Calculated properties

formula & symmetry & case & theory & result \\
\hline
hexagonal CuIn$_2$SnO$_6$ & P-6m2, No. 187 & under biaxial strain of +1% in the (0001) plane & CHGNet 0.3.0 (machine-learned potential) & strain energy per atom 1.641 meV/atom; average in-plane stress (σ$_{xx}$ + σ$_{yy}$)/2 (tensile > 0) 2.141 GPa \\
monoclinic Ti$_5$NbN$_6$ & C2/m, No. 12 & under biaxial strain of +3% in the (001) plane & GFN1-xTB (tight binding) & strain energy per atom 19.82 meV/atom; average in-plane stress (σ$_{xx}$ + σ$_{yy}$)/2 (tensile > 0) 11.30 GPa \\
monoclinic HfTi$_5$N$_6$ & P2/m, No. 10 & under biaxial strain of -3.6% in the (001) plane & PET-OMat-S (machine-learned potential) & strain energy per atom 40.58 meV/atom; average in-plane stress (σ$_{xx}$ + σ$_{yy}$)/2 (tensile > 0) -19.11 GPa \\
Si5GeN8 & Cc & -1.6% uniaxial strain along [100] & PET-MAD-S 1.6 (machine-learned potential) & strain energy per atom 2.790 meV/atom; uniaxial stress σ (positive in tension) -5.172 GPa \\
CuPt-ordered GaP$_{0.5}$As$_{0.5}$ & - & biaxially strained by +2% in the (0001) plane, cell otherwise fixed & SCAN & strain energy per atom 10.65 meV/atom; average in-plane stress (σ$_{xx}$ + σ$_{yy}$)/2 (tensile > 0) 3.780 GPa \\
orthorhombic ordered Cd$_{0.75}$Hg$_{0.25}$Se$_{0.5}$Te$_{0.5}$ & Pmm2, No. 25 & under biaxial strain of -3% in the (001) plane & PBE+D3 & strain energy per atom 6.191 meV/atom; average in-plane stress (σ$_{xx}$ + σ$_{yy}$)/2 (tensile > 0) -1.103 GPa \\
rhombohedral Ga$_7$P$_5$As$_2$ & R3m, No. 160 & under biaxial strain of -1.5% in the (10-10) plane & GFN1-xTB (tight binding) & strain energy per atom 4.166 meV/atom; average in-plane stress (σ$_{xx}$ + σ$_{yy}$)/2 (tensile > 0) -1.980 GPa \\
scheelite zirconium germanate & - & under biaxial strain of +2.4% in the (110) plane & PBEsol & strain energy per atom 12.07 meV/atom; average in-plane stress (σ$_{xx}$ + σ$_{yy}$)/2 (tensile > 0) 7.711 GPa \\
LaBiAl2O6 & R32 & -1.5% biaxial strain in the (0001) plane & PBE & strain energy per atom 6.894 meV/atom; average in-plane stress (σ$_{xx}$ + σ$_{yy}$)/2 (tensile > 0) -6.523 GPa \\
SiO2 & Cc & +2% uniaxial strain along [010] & non-SCC DFTB (tight binding) & strain energy per atom 0.648 meV/atom; uniaxial stress σ (positive in tension) 0.717 GPa \\
orthorhombic SrIrCd$_4$ & Pmma, No. 51 & under biaxial strain of +3% in the (001) plane & PET-MAD-S 1.6 (machine-learned potential) & strain energy per atom 8.724 meV/atom; average in-plane stress (σ$_{xx}$ + σ$_{yy}$)/2 (tensile > 0) 1.867 GPa \\
orthorhombic TaWMo$_4$P$_6$ & Pmm2, No. 25 & under biaxial strain of -0.8% in the (010) plane & PET-MAD-S 1.6 (machine-learned potential) & strain energy per atom 1.813 meV/atom; average in-plane stress (σ$_{xx}$ + σ$_{yy}$)/2 (tensile > 0) -2.544 GPa \\